Computed values

r²SCAN+D4 gives TaTeBr3 (P2/c) a formation energy per atom of -0.86 eV per atom.
HSE predicts that rhombohedral K₄BeN₂ (R3̄m) has a formation energy per atom of 0.07 eV per atom.